DFT results

hexagonal AlPd2Ca [P6_3/mmc] was studied in DFT (r2SCAN), where its width of hyperbolic range equals 0.00 eV and its mean interband ε2 from 800 to 2500 nm equals 19.

tetragonal Ga2PdIrBa [P4/nmm] was studied in DFT (r2SCAN), where its width of hyperbolic range equals 0.00 eV and its mean interband ε2 from 800 to 2500 nm equals 33.

Within DFT (r2SCAN), Hf3Ni2Au3 [P-62m] is found to have a width of hyperbolic range of 0.00 eV and a mean interband ε2 from 800 to 2500 nm of 40.

tetragonal PtTiCa [P4/nmm] was studied in DFT (r2SCAN), where its width of hyperbolic range equals 0.00 eV and its mean interband ε2 from 800 to 2500 nm equals 16.

orthorhombic Al3Ir2Ca [Cmcm] was studied in DFT (r2SCAN), where its width of hyperbolic range equals 0.00 eV and its mean interband ε2 from 800 to 2500 nm equals 39.

Within DFT (r2SCAN), orthorhombic Sn7Zn2Ba3 [Cmmm] is found to have a width of hyperbolic range of 0.00 eV and a mean interband ε2 from 800 to 2500 nm of 42.

monoclinic AlMg2La8 [C2/m] was studied in DFT (r2SCAN), where its width of hyperbolic range equals 0.00 eV and its mean interband ε2 from 800 to 2500 nm equals 51.

Within DFT (r2SCAN), orthorhombic Ag4Mg5Ba2 [Fmmm] is found to have a width of hyperbolic range of 0.00 eV and a mean interband ε2 from 800 to 2500 nm of 45.

orthorhombic Al2Au2Cu [Pmmn] was studied in DFT (r2SCAN), where its width of hyperbolic range equals 0.00 eV and its mean interband ε2 from 800 to 2500 nm equals 27.

orthorhombic In3Au4Si [Pmm2] was studied in DFT (r2SCAN), where its width of hyperbolic range equals 0.00 eV and its mean interband ε2 from 800 to 2500 nm equals 69.

tetragonal InRuNi2B [P4/mmm] was studied in DFT (r2SCAN), where its width of hyperbolic range equals 0.00 eV and its mean interband ε2 from 800 to 2500 nm equals 32.

orthorhombic Al3Zr2Sc3 [Immm] was studied in DFT (r2SCAN), where its width of hyperbolic range equals 0.00 eV and its mean interband ε2 from 800 to 2500 nm equals 38.